{"formula": "TaPd2", "sg": "Immm", "case": "W substituting for Pd, 1 of 18 replaced", "xc": "OFR2", "electronic density of states near the Fermi level (within about 0.4 eV) [states/eV per atom]": 0.666}
{"formula": "Nb5Si3", "sg": "Fmmm", "case": "Sc substituting for Nb (4-fold site), 1 of 20 replaced", "xc": "r2SCAN-L", "electronic density of states near the Fermi level (within about 0.4 eV) [states/eV per atom]": 0.374}